Simulation summary

At the RPBE on rescaled r2SCAN geometries level, a free-standing 1.13 nm thick (110) film of CoSi2 (Fm-3m) (6 atomic layers, with 5 Cl atoms/nm² adsorbed in an ordered layer on the top face) (remark: not checked against measurements) shows an adsorption energy per Cl atom (against ½ Cl2, negative if bound, without zero-point energy) of -1.54 eV.